Computed values

Within DFT (r2SCAN), the (10$\bar{1}$0) surface plane of NiCuSb$_{2}$ (P$\bar{3}$m1) (3.5-Å-thick slab) is found to have a density of states within about 0.2 eV of the Fermi level of 0.415 states/eV per atom. Within DFT (r2SCAN), the (11$\bar{2}$0) surface plane of ThCd$_{2}$ (P6/mmm) (12.6-Å-thick slab) (remark: doubtful) is found to have a density of states within about 0.2 eV of the Fermi level of 0.963 states/eV per atom. Within BLYP, the (0001) surface of Rh3Al (P63/mmc) (4.3 Å film) (remark: doubtful) is found to have a density of states within about 0.2 eV of the Fermi level of 1.557 states/eV per atom. Within PBE+D3(BJ), a sheet of Ta2SiS2 (R-3m) (2 layers) is found to have a density of states within about 0.2 eV of the Fermi level of 0.346 states/eV per atom. The (1 0 0) surface plane of HfNi$_{2}$Si$_{2}$ (I4/mmm) (7.4-Å-thick slab) was studied in DFT (r2SCAN), where its density of states within about 0.2 eV of the Fermi level equals 0.762 states/eV per atom. Within WC, TiAl (P-3m1) is found to have a density of states within about 0.2 eV of the Fermi level of 0.776 states/eV per atom and a mean Fermi velocity of 3.646 10⁵ m/s. Within DFT (LDA), HfSnS$_{4}$ (C2/m) is found to have a density of states within about 0.2 eV of the Fermi level of 0.108 states/eV per atom. The (1 0 0) surface plane of HfTiN (Pmn2$_{1}$) (4.7-Å-thick slab) was studied in DFT-PBEsol, where its density of states within about 0.2 eV of the Fermi level equals 0.995 states/eV per atom. Within DFT-PBEsol, the (1 0 0) surface plane of MgNi$_{2}$P (Pnma) (16.0-Å-thick slab) is found to have a density of states within about 0.2 eV of the Fermi level of 0.397 states/eV per atom. The (101) surface of C16 Zr2Ni (I4/mcm) (10.0 Å film) was studied in rVV10, where its density of states within about 0.2 eV of the Fermi level equals 1.173 states/eV per atom. Within PBE+rVV10L, a two-dimensional (2D) nanosheet of NbSeTe (P6$_{3}$mc) (N = 2 layers) is found to have a density of states within about 0.2 eV of the Fermi level of 1.028 states/eV per atom. Ge (Ia-3) was studied in DFT-PBEsol, where its density of states within about 0.2 eV of the Fermi level equals 0.230 states/eV per atom. Within WC, the (0001) surface plane of 4H hexagonal Ag (7.3-Å-thick slab) is found to have a density of states within about 0.2 eV of the Fermi level of 0.306 states/eV per atom. Within DFT (LDA), the (11$\bar{2}$0) surface plane of MoN (P6$_{3}$/mmc) (4.2-Å-thick slab) (remark: doubtful) is found to have a density of states within about 0.2 eV of the Fermi level of 0.471 states/eV per atom. Within revPBE, Cu$_{3}$Sn (Pmmn) is found to have a density of states within about 0.2 eV of the Fermi level of 0.275 states/eV per atom. The (1 0 0) surface plane of ZrCuInBi (P4/nmm) (6.3-Å-thick slab) was studied in PW91, where its density of states within about 0.2 eV of the Fermi level equals 0.615 states/eV per atom. A two-dimensional (2D) nanosheet of PtSeTe (P3m1) (N = 4 layers) was studied in DFT (LDA), where its density of states within about 0.2 eV of the Fermi level equals 0.322 states/eV per atom. Within DFT (r2SCAN), the (11$\bar{2}$0) surface plane of delta-WN (5.7-Å-thick slab) (remark: doubtful) is found to have a density of states within about 0.2 eV of the Fermi level of 0.230 states/eV per atom. Within WC, the (100) surface of γ''-NbNi3 (I4/mmm) (7.2 Å film) is found to have a density of states within about 0.2 eV of the Fermi level of 1.008 states/eV per atom. Within DFT (LDA), the (11$\bar{2}$0) surface plane of Ba$_{2}$N (R$\bar{3}$m) (9.8-Å-thick slab) is found to have a density of states within about 0.2 eV of the Fermi level of 0.404 states/eV per atom. The (0001) surface of Li3Ga2 (R-3m) (13.8 Å film) was studied in DFT-PBEsol (remark: doubtful), where its density of states within about 0.2 eV of the Fermi level equals 0.374 states/eV per atom. PdZnAl4 (R-3m) was studied in optB86b-vdW, where its density of states within about 0.2 eV of the Fermi level equals 0.307 states/eV per atom. Within DFT-PBE, the (0 0 1) surface plane of CdAl$_{5}$ (P2/m) (21.6-Å-thick slab) is found to have a density of states within about 0.2 eV of the Fermi level of 0.439 states/eV per atom. Within DFT-PBE, the (11$\bar{2}$0) surface plane of TaNbC$_{2}$ (P$\bar{6}$m2) (11.0-Å-thick slab) is found to have a density of states within about 0.2 eV of the Fermi level of 0.314 states/eV per atom.